{"compound": "baddeleyite-type HfO2", "system": "H at an interstitial site paired with an Al-for-Hf substitution, total spin moment of 1 μB in the -1 charge state and 0 μB in the -2 charge state, with a metastable structure in the -2 charge state", "method": "DD-r2SCAN", "remark": "one charge is never the lowest (negative U); a lower electronic state was found; depends on the cell's size; the host also self-traps holes; such values missed their lab check", "photoluminescence linewidth at 0 K for recombination of a valence-band hole with the defect in charge state -2 [eV]": 0.50}
{"compound": "alpha-quartz SiO2", "space_group": "P3_221", "system": "Cd-for-Si substitution, spin magnetic moments of 1 and 0 μB in charge states -1 and -2, respectively", "method": "DD-r2SCAN", "remark": "such values missed their lab check", "photoluminescence linewidth at 0 K for recombination of a conduction-band electron with the defect in charge state -1 [eV]": 0.60}
{"compound": "Si", "system": "divacancy, spin magnetic moments of 1 and 0 μB in charge states -1 and -2, respectively", "method": "DFT-r2SCAN", "remark": "the spin is unsure; may be a broken-symmetry spin state; such values missed their lab check", "photoluminescence linewidth at 0 K for recombination of a valence-band hole with the defect in charge state -2 [eV]": 0.08}
{"compound": "sapphire (Al2O3)", "system": "Pd-for-Al substitution, spin magnetic moments of 2 and 1 μB in charge states -1 and -2, respectively", "method": "DD-r2SCAN", "remark": "such values missed their lab check", "photoluminescence linewidth at 0 K for recombination of a conduction-band electron with the defect in charge state -1 [eV]": 0.69, "photoluminescence linewidth at 0 K for recombination of a valence-band hole with the defect in charge state -2 [eV]": 0.68}
{"compound": "4H-SiC", "system": "Cd-for-Si substitution, h configuration on the Si sublattice, M(q = +1) = 3 μ_B, M(q = 0) = 2 μ_B", "method": "DFT-r2SCAN", "remark": "such values missed their lab check", "photoluminescence linewidth at 0 K for recombination of a conduction-band electron with the defect in charge state +1 [eV]": 0.30}
{"compound": "beta-Si3N4", "system": "Ti at an interstitial site, total spin moment of 2 μB in the 0 charge state and 1 μB in the -1 charge state, with a metastable structure in the -1 charge state", "method": "HISS", "remark": "one charge is never the lowest (negative U); such values missed their lab check", "photoluminescence linewidth at 0 K for recombination of a valence-band hole with the defect in charge state -1 [eV]": 0.51}
{"compound": "GaN", "system": "Pt-for-Ga substitution, spin magnetic moments of 3 and 2 μB in charge states 0 and -1, respectively", "method": "DD-r2SCAN", "remark": "such values missed their lab check", "photoluminescence linewidth at 0 K for recombination of a valence-band hole with the defect in charge state -1 [eV]": 0.35}